DFT results

1. single layer of SnS-type GeSe, at -2% strain along the zigzag axis with the other axis held, uniform polarization reversal at fixed lattice, at the transition state: r2SCAN+rVV10 (remark: not checked against measurements) shortest germanium–selenium distance for 5-coordinate germanium 2.47 Å, maximum Ge-Se distance for Ge with 5 neighbors 3.35 Å